DFT results

Q: What does r²SCAN+rVV10 give for a Mg atom (bonded to 3 C, and to 3 O of the surface) of intact adsorbed MgCp2 on hydroxylated α-Al2O3(0001), with 15.3 bridging OH per nm² (coverage 0.73 per nm²) (remark: partly dissociated, with a bond stretched by over 18%)?
A: The shortest Mg–C bond length is 2.34 Å, the Mg-C bond length (max) is 2.36 Å, the shortest adsorbate–surface Mg–O distance is 2.08 Å, the d_max(Mg–O_surf) is 2.23 Å and the vertical distance above the highest heavy atom of the adsorbate-free surface is 1.6 Å.